{"compound": "trigonal NaCuMnSe₂", "space_group": "P3m1", "method": "r²SCAN", "V/N [Å³/atom]": 21}
{"compound": "triclinic MgScV₂O₆", "space_group": "P1", "method": "r2SCAN+U fit to orders", "magnon stiffness by total-energy mapping analysis [meV Å²]": 93}